Calculated properties

formula, symmetry, system, functional, remark, substitution energy [eV]
CsZn₄P₃, P4/mmm, "selenium-for-phosphorus substitution (Se_P) (8-fold site), on 1 of 12 sublattice sites", r2SCAN+SOC, doubtful, 0.01